Within PBE+D3(BJ), TaGaCl8 [P2, No. 3] (remark: doubtful) is found to have a harmonic mean of the directional hole effective masses of 4.006 m₀. Within rev-vdW-DF2, ordered W0.75Mo0.25Te2 [P-6m2, No. 187] (remark: doubtful) is found to have a harmonic mean of the directional hole effective masses of 0.519 m₀. carobbiite (KF) (under 12 GPa) was studied in DFT (PBE) (remark: doubtful), where its harmonic mean of the directional hole effective masses equals 2.607 m₀. Within DFT (PBEsol), La2MgO4 [I4/mmm, No. 139] ([110], [001] shear strain component = +2.25%) (remark: doubtful) is found to have a harmonic mean of the directional hole effective masses of 1.689 m₀. Hf2InLiO6 [Pmm2, No. 25] (under 3 GPa) was studied in rev-vdW-DF2 (remark: doubtful), where its harmonic mean of the directional hole effective masses equals 4.456 m₀. ordered Al0.75In0.25N [Pm-3m, No. 221] was studied in PBEsol+D3(BJ) (remark: doubtful), where its harmonic mean of the directional hole effective masses equals 0.392 m₀. moissanite-6H (SiC) was studied in WC, where its harmonic mean of the directional hole effective masses equals 0.644 m₀. As measured, SiC (P63mc) has a hole mass of 1 m_e (6H, single overall value). Within DFT (PBE), an isolated sheet of ordered WTe0.5Se1.5 is found to have a harmonic mean of the directional hole effective masses of 0.462 m₀. ordered Sc0.25In0.5Al0.25N [C2/m, No. 12] was studied in DFT-LDA, where its harmonic mean of the directional hole effective masses equals 0.465 m₀. Within DFT (PBE), Zn3CaO4 [Amm2, No. 38] (remark: doubtful) is found to have a harmonic mean of the directional hole effective masses of 0.644 m₀. Within DFT (PBE), ordered Hf0.5Zr0.5Se2 [I41/a, No. 88] is found to have a harmonic mean of the directional hole effective masses of 0.342 m₀. Within DFT (PBE), ordered Hf0.75Zr0.25S1.75Se0.25 [Cm, No. 8] is found to have a harmonic mean of the directional hole effective masses of 0.314 m₀.